First-principles data

r2SCAN ΔSCF on r2SCAN+rVV10 geometries run on pristine Cu(111), C atom (bonded to 3 H and C; one of 4 alike) of intact adsorbed Hf(NEtMe)4, adsorption density 0.67 nm⁻² (remark: not checked against measurements) finished: initial-state part of the C 1s shift (relative to C bonded to 3 H and C in gaseous Hf(NEtMe)4, after adding the adsorbate-free surface's work function) = 1.34 eV
r2SCAN ΔSCF on r2SCAN+rVV10 geometries run on bare MgO(100) surface, C atom (bonded to 3 F and C; C-F 1.33 to 1.37 Å, C-C 1.53 Å) of intact adsorbed hexafluoroacetylacetone (enol), adsorption density 0.71 nm⁻² (remark: not checked against measurements; at best metastable, as a reacted form is lower; a bond of the surface opens) finished: initial-state part of the C 1s shift (relative to C bonded to 3 F and C in gaseous Hhfac, 1.34, 1.34, 1.34 and 1.52 Å from its heavy neighbours) = -1.54 eV
r2SCAN ΔSCF on r2SCAN+rVV10 geometries run on Mo(110) with one threefold-site O atom per two top-layer Mo atoms (2×1 periodicity), C atom (in C9H24HfN3; bonded to 2 H, N and C; one of 3 alike) of reacted Hf(NEtMe)4 (split into C9H24HfN3 (on Mo and O) and C3H8N (on Mo)), adsorption density 0.55 nm⁻² (remark: not checked against measurements; other products may be lower) finished: initial-state part of the C 1s shift (relative to C bonded to 2 H, N and C in gaseous Hf(NEtMe)4, after adding the adsorbate-free surface's work function) = 1.42 eV
PBEsol ΔSCF on HSE06 geometries run on SiO2 film on (11-20)-oriented 4H-SiC, C atom (bonded to 3 Si at 1.77 to 1.79 Å; 2.1 Å from the defect's centre; 2.0 Å into the 4H-SiC from the interface) at a Si vacancy (charge -2; spin moment 2 μB; 3.8 Å into the 4H-SiC from the interface) in a stack (remark: atoms' shifts narrowly missed their lab check; one small model of the interface) finished: initial-state (IS) core-level shift ΔEIS of C 1s, with the mean binding energy inside defect-free 4H-SiC taken as zero = -2.15 eV, core-hole relaxation contribution to the C 1s chemical shift vs. the defect-free 4H-SiC interior average = -0.24 eV